a-Ga-Zn-O (cation ratio Ga:Zn = 1:2), Zn atom (with a share of the trapped electrons; neighbours O at 1.95, 1.99 and 2.17 Å; nearest metal Zn at 2.49 Å; 1.84 Å from the defect) at an O vacancy (charge 0; the missing O was bonded to 4 Zn; nearest metals Zn at 1.5 Å, Zn at 1.5 Å, Zn at 1.8 Å, Ga at 2.9 Å and Zn at 3.0 Å) by HSE06 on r2SCAN geometries (remark: such values missed their lab check; a learned potential made the glass) → C_Q(⁶⁷Zn) 22.7 MHz, asymmetry parameter η of the electric field gradient tensor 0.18
Rh_3 supported on non-terminated Si(100) with a p(2×2) buckled-dimer structure, lowest energy found, reactions with the surface allowed by r2SCAN+rVV10 (remark: this method missed its lab check; an atom lies within the surface; it reacts with the surface, and a lower structure may well be missing) → island binding energy per atom with respect to well-separated adatoms (> 0 if bound) 0.77 eV, energy per metal atom referenced to the bulk phase of the metal -0.30 eV, cluster binding energy per atom with respect to atoms in vacuum (> 0 if bound) 6.09 eV
gas-phase reaction Ni(CO)3(SMe2) → Ni(CO)3 + Me2S by PBE0-D3(BJ) (remark: this method missed its lab check) → bond dissociation enthalpy (BDE) at 298 K 81.9 kJ/mol, ΔS(298 K, 1 bar) for the reaction 155 J/(mol K)
bixbyite In2O3 (Ia-3), N on O's site next to W on In's site, charge +2, on the In site with 6 O at 2.13 to 2.23 Å, atom: W with 1 N at 1.80 Å and 5 O at 1.91 to 2.30 Å, part of the defect by r2SCAN meta-GGA → net Bader charge on W in the ground state 2.83 e
an extra Na atom in hydrogenated amorphous carbon (a-C:H) with 36% H, Fermi level at mid-gap by PBEsol on r2SCAN geometries (remark: not checked against measurements; the glass is a bond-switching model) → minimum-energy charge state q 1 e
polar orthorhombic (Pca21) ZrO2 with Ba on 3.12% of the cation sites and compensating vacancies on 1.56% of the O sites, (001) film at 0% biaxial strain, one quasi-random Zr31BaO63 cell by r2SCAN+rVV10 → mean Z* of Ba 2.86 e, mean Z* of Zr 5.35 e, mean Z* of O -2.68 e
initially bare AlN(10-10), after adsorbing 1.1 HBr per nm², 0.93 nm² cell by RPBE//r2SCAN+rVV10 → E$_{vac}$(modified) − E$_{vac}$(unmodified), each relative to the potential deep in the slab 0.59 eV
BH$_3$ on acac-precovered Rh(111) (1.9 acac/nm²), 1.57 nm² cell, acac: acetylacetonate by r2SCAN+rVV10//rev-vdW-DF2 (remark: the same calculation in rev-vdW-DF2 missed its lab check on clean surfaces; the slab's lower magnetic state isn't used; the clean surface's cell may differ in width) → adsorption energy penalty vs. the clean surface (positive = weaker binding) 0.20 eV